DFT results

With r2SCAN meta-GGA, we obtain for HfSn2S5Se [Cm] (-4.5% axial strain along [001] at fixed cross-section) a theoretical bandgap of 1.0 eV.
Calculations on intermetallic NiBi2 [C2/m] (+1.6% uniaxial deformation along [001]) with HISS yield a theoretical bandgap of 0.0 eV.
Calculations on ZrSnPtS6 [Cm] (on the lattice of ZrSnPtSe6) with r2SCAN+D3(BJ) yield a theoretical bandgap of 1.3 eV.
Calculations on calcium platinum oxide (Ca3PtO4) [I4/mmm] with HSE06 hybrid DFT yield a theoretical bandgap of 3.3 eV.